Simulation summary

compound; case; method; substitution energy [eV]
WMoSeTe3; Bi substituting for Te (site 1 of 3) in a sheet, 1 in 18; r2SCAN; 1.63